{"compound": "bare Si0.5Ge0.5(100), with buckled dimers (p(2×2))", "system": "etch step Cl2(g) → Cl (on 1 Ge) + Cl (on 1 Si) (Cl2 breaking its Cl-Cl bond), 1.22 nm² slab model", "method": "r2SCAN+rVV10", "remark": "its k-points omit Γ, so the gap may be too wide; one random arrangement of the alloy", "E_HOMO − E_vac of the slab before reaction [eV]": -5.29, "position of the slab's lowest empty level prior to reaction, with the vacuum level set to zero [eV]": -4.72}
{"compound": "β-Si₃N₄(0001) slab capped with 6.0 NH₂/nm² and 6.0 NH/nm²", "system": "etch step (*N)2(*NH)SiH + HF(g) + H2O(g) → (*N)2(*NH)SiF + H2(g) + H2O(g) (HF replacing H, with H2O as the proton's relay), 1.50 nm² slab model", "method": "r2SCAN+rVV10", "highest occupied orbital energy ε_HOMO of the slab relative to E_vac (post-step, any volatile product removed) [eV]": -4.42, "vacuum-referenced energy of the slab's lowest unoccupied state after reaction and desorption of any volatile product [eV]": -0.57, "dipole moment change Δμz per cell (z pointing out of the surface, after minus before the step, any volatile product removed) [e Å]": -0.08}
{"compound": "a-SiO₂ surface with OH coverage of 4.1 nm⁻²", "system": "etch step (*O)Si(OH)3 + HCOOH(g) → *OH + Si(OCHO)(OH)3(g) (HCOOH breaking the last Si-O back bond; once the site has reacted with 2 H2O), Si site, reactant r(Si-O) = 1.61, 1.61, 1.63, 1.65 Å, rupture of the 1.63 Å bond, A_cell = 1.45 nm²", "method": "r2SCAN+rVV10", "remark": "one patch of a glass that a learned potential made; one site of one small amorphous model; the surface is metastable, as it has a lower form", "E_HOMO − E_vac of the slab before reaction [eV]": -8.03, "position of the slab's lowest empty level prior to reaction, with the vacuum level set to zero [eV]": -1.81, "change in outward dipole moment per cell from the initial surface to the transition state [e Å]": 0.29}
{"compound": "Si(110) surface with each topmost Si atom bonded to one H atom", "system": "etch step (*Si)(*SiH)2SiH + H2O(g) → (*Si)(*SiH)2Si(OH) + H2(g) (H2O replacing H), 1.25 nm² slab model", "method": "r2SCAN+rVV10", "remark": "its k-points omit Γ, so the gap may be too wide", "E_HOMO − E_vac of the slab before reaction [eV]": -5.31, "position of the slab's lowest empty level prior to reaction, with the vacuum level set to zero [eV]": -3.23, "highest occupied orbital energy ε_HOMO of the slab relative to E_vac (post-step, any volatile product removed) [eV]": -5.38}
{"compound": "initially bare monoclinic HfO₂ (-111) surface at a HF coverage of 6.9 nm⁻²", "system": "A = 1.31 nm² per surface cell", "method": "HSE06//r2SCAN+rVV10", "remark": "a rebuilt layer, which a real surface needn't reach", "HOMO level of the slab relative to vacuum [eV]": -8.07, "conduction band minimum of the slab relative to vacuum [eV]": -2.52}
{"compound": "F-covered Ge(100) at 7.8 F atoms/nm², starting from the clean p(2×2) buckled-dimer surface", "system": "A = 1.28 nm² per surface cell", "method": "HSE06//r2SCAN+rVV10", "remark": "a rebuilt layer, which a real surface needn't reach; r2SCAN+rVV10 missed its lab check on level shifts", "HOMO level of the slab relative to vacuum [eV]": -7.22, "conduction band minimum of the slab relative to vacuum [eV]": -5.55}
{"compound": "a-Al₂O₃ with a surface fluorine concentration of 7.2 at./nm²", "system": "etch step *AlF2 + HCl(g) → *AlF2-Cl + H (on 1 O) (HCl splitting its H-Cl bond), Al centre initially coordinated by F at 1.65 and 1.72 Å and by O at 1.79 and 1.82 Å, 1.11 nm² supercell", "method": "r2SCAN+rVV10", "remark": "one patch of a glass that a learned potential made; one site of one small amorphous model; the surface is metastable, as it has a lower form", "E_HOMO − E_vac of the slab before reaction [eV]": -8.39, "position of the slab's lowest empty level prior to reaction, with the vacuum level set to zero [eV]": -3.91, "change in outward dipole moment per cell from the initial surface to the transition state [e Å]": -0.06}